DFT results

1. H₄MnPO₅F (P1̄, triclinic), iron-on-manganese substitution, 1-in-4 replacement: PBEsol+DMFT largest persistent d-electron local moment in the paramagnet 4.872 Bohr magnetons, max. instantaneous d moment 4.885 Bohr magnetons
2. ZnPd₁₄As (Amm2, orthorhombic), neutral zinc-on-palladium antisite (site 2 of 7), supercell size: 32 atoms, reference: pure elements: r²SCAN+rVV10 formation energy -1.40 eV
3. SrS₃ (strontium trisulfide) (Aea2, orthorhombic), (100) surface plane, 16.9 Å thick film: MS-B86bl surface energy σ 0.20 J m⁻²
4. corundum-type indium sulphide, (101̄0) surface plane, 7.6 Å thick film: r²SCAN+D4 surface energy σ 0.45 J m⁻²
5. ZnCd₂MgO₄ (P3m1, trigonal), neutral cadmium vacancy (site 3 of 4), 48-atom supercell: r²SCAN+D3(BJ) (remark: doubtful: the moment doesn't fit the electron count, so bands are partly filled on this k-mesh) total spin magnetic moment of the cell 1.578 Bohr magnetons, maximum local spin moment 0.400 Bohr magnetons
6. SnHf₄C₂As (P6̄m2, hexagonal), neutral interstitial tin, 32-atom supercell: r2SCAN maximum atomic displacement in the host lattice 0.965 Å
7. Zn₆AgPt₅ (Cmmm, orthorhombic), neutral platinum vacancy (site 1 of 3), supercell size: 36 atoms, reference: pure elements: PET-MAD-S 1.6 (machine-learned potential) formation energy 1.70 eV
8. HfMnF₆ (R3̄, rhombohedral), (101̄0) surface plane, 8.3 Å thick film: r2SCAN maximum local spin moment 4.426 Bohr magnetons